gaseous Ir(N(CH3)2)Cl2 by PBE0-D3(BJ)//ωB97X-D3(BJ) (remark: strong spin-orbit coupling is left out) => ΔEST (triplet minus singlet) 25.3 kJ mol⁻¹